Simulation summary

Within r2SCAN ΔSCF on r2SCAN+rVV10 geometries, a surface O atom (bonded to H and 2 La, and to Zr of the adsorbate; level with the adsorbate-free surface's top heavy atom) beside the adsorbed product of the step O-H* + O-Zr(NMe2)3* → (O)2Zr(NMe2)2* + HNMe2 (earlier: Zr(NMe2)4 binds at O-H and loses NMe2 as HNMe2) on hydroxylated hexagonal La₂O₃(0001) with a surface OH concentration of 10.0 × 10¹⁴ cm⁻² (coverage 0.83 per nm²) (remark: its lab check passed, but had no case like this; one of several forms of this termination; the surface is metastable, as it has a lower form; the substrate's O line converged slowly; the product may have lower forms) is found to have an initial-state part of the O 1s shift (relative to the substrate's own line) of 1.39 eV.
Within r2SCAN ΔSCF on r2SCAN+rVV10 geometries, a surface O atom (bonded to Si, and to Fe of the adsorbate; accepting an H bond from O; 0.5 Å below the adsorbate-free surface's top heavy atom) beside the adsorbed product of the step O-Fe(C5H5)* + O3 → O-Fe(C5H5O3)* (earlier: FeCp2 binds at O-H and loses Cp as CpH) on low-cristobalite SiO₂ (101) facet terminated by single silanols at 4.9/nm² (coverage 0.61 per nm²) (remark: its lab check passed, but had no case like this; the product may have lower forms) is found to have an initial-state part of the O 1s shift (relative to the substrate's own line) of -1.02 eV.
An O atom (bonded to 2 Ge at 1.75 Å with an angle of 123°; 3.7 Å from the defect's centre; 1.8 Å into the amorphous GeO2 from the interface) at a Ge dangling bond (backed by three Ge) (charge 0; spin moment 1 μB; at the interface) in a stack of GeO2 on Ge(001) (model 2) was studied in PBEsol ΔSCF on HSE06 geometries (remark: atoms' shifts narrowly missed their lab check; one small model of the interface), where its initial-state part of the O 1s shift (relative to the mean line inside the amorphous GeO2 without the defect) equals -0.15 eV and its final-state (screening) part of the O 1s shift (relative to the mean line inside the amorphous GeO2 without the defect) equals -0.55 eV.